First-principles data

Ni6Cu5Al [#71] by r2SCAN meta-GGA -> plasma energy 4.80 eV, Fermi-surface rms average of vF 4.04 ×10⁵ m/s, λ × ρ0 9.41 ×10⁻¹⁶ Ω m², lowest Drude plasma frequency 4.47 eV, ωp,max 5.00 eV, ρ0λ along the best axis 8.56 ×10⁻¹⁶ Ω m²